Calculated properties

LiCrSiO$_{4}$ [P4$_{1}$22], element: Li, temperature: 1000, vacancies: 4 / PET-OMat corrected by r2SCAN+U, by classical dynamics / log₁₀ Li-ion conductivity (or upper bound) at 1000 K with 4% Li vacancies from MD with a DFT-corrected potential -1.19 S/cm / Arrhenius activation energy of lithium diffusivity with 4% of lithium sites unoccupied from MD simulations using a DFT-corrected machine-learning potential 0.35 eV